Simulation summary

DFT (LDA) gives a (100)-oriented surface of Pb3O4 (red lead) (Pbam) (13.6 Å film) (remark: doubtful: it includes the strain energy of another functional's geometry) a surface formation energy of 0.37 J/m².
N12 gives a (001)-oriented surface of InCu3Ag (P-1) (12.1 Å film) (remark: doubtful: it includes the strain energy of another functional's geometry) a surface formation energy of 1.03 J/m².
DFT-PBEsol gives the (100) surface of ScRhSi3 (Cmmm) (5.9 Å film) a surface formation energy of 1.68 J/m².
hybrid DFT (HSE06) gives a (010)-oriented surface of ordered In0.25Al0.75Sb (Cm) (8.9 Å film) a surface formation energy of 0.55 J/m².
DFT (LDA) gives a (110)-oriented surface of AlCuAuMn (F-43m) (8.6 Å film) (remark: doubtful: it includes the strain energy of another functional's geometry) a surface formation energy of 1.87 J/m².
PET-OMat-S (machine-learned potential) predicts that the (10-10) surface of Mg3VRh4 (R-3m) (3.7 Å film) has a surface formation energy of 1.76 J/m².
HSE12s gives the (100) surface of PdAu3In2 (C2/m) (12.0 Å film) (remark: doubtful: it includes the strain energy of another functional's geometry) a surface formation energy of 0.99 J/m².
DFT-PBEsol predicts that the (10-10) surface of K2NaBi (P63/mmc) (9.8 Å film) has a surface formation energy of 0.44 J/m².
DFT (r2SCAN) gives the (100) surface of Ba6CaMg (I4/mmm) (6.4 Å film) a surface formation energy of 0.31 J/m².
r²SCAN+D3(BJ)-ATM+SOC predicts that a (010)-oriented surface of Lu2S2Te (Immm) (7.8 Å film) (remark: doubtful: it includes the strain energy of another functional's geometry) has a surface formation energy of 0.59 J/m².
hybrid DFT (HSE06) predicts that the (110) surface of MgScAu2 (Fm-3m) (14.0 Å film) (remark: doubtful: it includes the strain energy of another functional's geometry) has a surface formation energy of 1.11 J/m².
SevenNet-0 (machine-learned potential) predicts that the (100) surface of NpOSe (P4/nmm) (3.8 Å film) has a surface formation energy of 0.59 J/m².
DFT (r2SCAN) gives a (11-20)-oriented surface of ordered In0.25Al0.75As (P3m1) (6.1 Å film) a surface formation energy of 0.72 J/m².
r²SCAN+D3(BJ)-ATM gives a (100)-oriented surface of Zn5Ir2La5 (C2/m) (5.7 Å film) a surface formation energy of 1.09 J/m².
hybrid DFT (HSE06) predicts that a (010)-oriented surface of ordered Hf0.5Zr0.5WC2 (C2/m) (6.3 Å film) (remark: doubtful: it includes the strain energy of another functional's geometry) has a surface formation energy of 3.14 J/m².
DFT (r2SCAN) gives the (11-20) surface of Ti4SiC2Sb (P-6m2) (4.7 Å film) a surface formation energy of 2.01 J/m².